First-principles data

Formula  Theory  Remark  Γ_hop per path in the easiest direction at 25 °C [s⁻¹]  Γ_hop per path in the easiest direction at 100 °C [s⁻¹]  Γ_hop per path in the easiest direction at 250 °C [s⁻¹]  Γ_hop per path in the easiest direction at 400 °C [s⁻¹]
isolated Cu adatom on Ru(0001) whose top layer contains Ta at a fraction of 1/4  transition-state theory on r²SCAN+rVV10  not checked against measurements; the added element's arrangement is assumed  3e+06  4.4e+07  9.4e+08  5.1e+09